Computed values

Task: estimate the HSE12 result for tetragonal GaAl2P2Sb (space group I-4m2, no. 119) (P = 4 GPa).
Answer: calculated band gap E_g 1.72 eV

Task: estimate the PBEsol+SOC result for tetragonal ScRh2Ag (space group P4/mmm, no. 123).
Answer: calculated band gap E_g 0.00 eV

Task: estimate the HSE06 result for Hg4Se3Te (space group R3m) (on the lattice of Cd4Se3Te).
Answer: calculated band gap E_g 0.00 eV

Q: What does HSE12 give for cubic Hg7Sn (space group Fm-3m, no. 225)?
A: The calculated band gap E_g is 0.00 eV.

Q: What does PBEsol+DMFT give for orthorhombic Zr2TiIr2In3 (space group Amm2, no. 38)?
A: The calculated band gap E_g is 0.00 eV.

Task: estimate the HSE06 result for tetragonal Ca2NiIn (space group P4/mmm, no. 123).
Answer: calculated band gap E_g 0.00 eV

Task: estimate the r2SCAN+rVV10 result for β-arsenic(III) telluride (+0.8% isotropic strain within the (0001) plane).
Answer: calculated band gap E_g 0.21 eV
When unstrained As2Te3 (amorphous) is measured, the optical gap is 0.87 eV.

Q: What does HISS+SOC give for monoclinic Cu2VTeS3 (space group Cm, no. 8) (-0.75% isotropic strain within the (001) plane)?
A: The calculated band gap E_g is 0.00 eV.

Task: estimate the LDA result for Cu2GeSe3 (space group Imm2) (on the lattice of Cu2GeS3).
Answer: calculated band gap E_g 0.00 eV
As measured, unstrained Cu2GeSe3 (diamond type) has a band gap of 0.8 eV.

Q: What does PBEsol give for orthorhombic Nb2W2C3 (space group Imm2, no. 44)?
A: The calculated band gap E_g is 0.00 eV.

Q: What does HSE06 give for tetragonal BeHg4Se5 (space group I-4, no. 82)?
A: The calculated band gap E_g is 0.58 eV.

Task: estimate the TASK result for monoclinic ordered HgSe0.5S0.5 (space group C2/m, no. 12).
Answer: calculated band gap E_g 0.84 eV